| Compound | Symmetry | Theory | Remark | E_f [eV atom⁻¹] |
|---|---|---|---|---|
| Eu₃Bi₂S₄F₄ | I4/mmm | SevenNet-0 (machine-learned potential) | doubtful: it includes the strain energy of another functional's geometry | -2.24 |
| Ga4Se3S | Cm | rVV10 | - | -0.60 |
| NaInSe₂ | R3̄m | r2SCAN | - | -1.01 |
| ZrAu₂Ga | Fm3̄m | HSE06 | doubtful: it includes the strain energy of another functional's geometry | -0.48 |